Simulation summary

* InTlF$_6$ [P3, No. 143]: r2SCAN (remark: doubtful: it relaxed to a cell whose proportions differ from the given one's by over 8%) mean atomic volume 15.0 Å³ per atom
* Mg3RuAu2 [P4/mmm]: LAK electronic density of states near the Fermi level (within about 0.2 eV) 0.440 states/eV per atom
* Ag$_2$HgGeSe$_2$Te$_2$ [C2, No. 5]: PBEsol mean atomic volume 28.5 Å³ per atom
* V$_3$Co$_2$Pt [P4/mmm, No. 123]: HSE06 mean atomic volume 12.1 Å³ per atom
* Pb2CdBeS4 [P3m1], on the lattice of Pb2CdBeSe4: r2SCAN electron effective mass m* 0.97 m0
* BeHgGe$_2$P$_4$ [Ama2, No. 40]: r2SCAN mean atomic volume 19.8 Å³ per atom
* V2W4C3N3 [P3m1], on the lattice of Nb2W4C3N3: LDA electronic density of states near the Fermi level (within about 0.4 eV) 0.343 states/eV per atom
* NiPd$_4$Se [C2/m, No. 12]: r2SCAN density 10.64 g/cm³, average nearest-neighbour interatomic distance 2.564 Å, length of lattice vector a 9.215 Å, b-axis length 4.333 Å, unit cell dimension c 5.427 Å, angle β between the conventional lattice vectors a and c 125.8 °
* Ti2FeIr2CuGa2 [I222]: optPBE-vdW (remark: doubtful: it includes the strain energy of another functional's geometry) formation energy per atom -0.54 eV per atom
* Mn$_2$Cl$_2$BrI [Cm, No. 8], ↑↑↓ spin order: LDA largest atomic spin magnetic moment 4.402 μB, E − E(FM start) -24.61 meV per Mn atom
* Y$_3$SiN [Cmcm, No. 63], (001)-plane biaxial strain: +1%: r2SCAN computed band gap E$_g$ 0.00 eV
* Mg$_7$Li [P$\bar{6}$m2, No. 187]: PBEsol electronic density of states near the Fermi level (within about 0.2 eV) 0.381 states/eV per atom